{"compound": "Pb₂Li₅Cl₁₃", "space_group": "P1̄", "system": "gap: HSE06, wavelength: 589, thickness: 500", "method": "r²SCAN with spin-orbit coupling, by independent particles and with the shift to HSE06's gap, at 589 nm", "refractive index at 589 nm, if that lies below the direct gap with spin-orbit coupling": 2.07, "birefringence at 589 nm, if that lies below the direct gap with spin-orbit coupling": 0.096}
{"compound": "Tl(BF4)F2", "space_group": "P21", "system": "gap: HSE06, wavelength: 589, thickness: 500", "method": "r²SCAN with spin-orbit coupling, by independent particles and with the shift to HSE06's gap, at 589 nm", "refractive index at 589 nm, if that lies below the direct gap with spin-orbit coupling": 1.58, "birefringence at 589 nm, if that lies below the direct gap with spin-orbit coupling": 0.070}